Simulation summary

[r2SCAN+rVV10] amorphous SiO2 surface with an OH density of 4.1 nm⁻², reaction [C2F3O2]* + Mo(CO)6 → [C2F3O2]Mo(CO)5* + CO at a full inhibitor layer of CF3COOH (bound by CF3COOH + OH* → C2O2F3* + H2O; 3.4 per nm²), less one molecule per cell,, in-plane cell area 1.45 nm² (remark: an unconfirmed saddle; one patch of a glass that a learned potential made; the slab has a lower form): Bader charge of the reacting O atom at the transition state = -1.21 e, Bader charge of the reacting Mo atom at the transition state = 1.45 e, Bader charge of the reacting C atom at the transition state = 1.15 e